First-principles data

[DFT (PBEsol)] TlGaPAs (P3m1), +2% uniaxial strain along [0001], other dimensions held (remark: doubtful): DOS within ~0.2 eV of EF = 0.053 states/eV per atom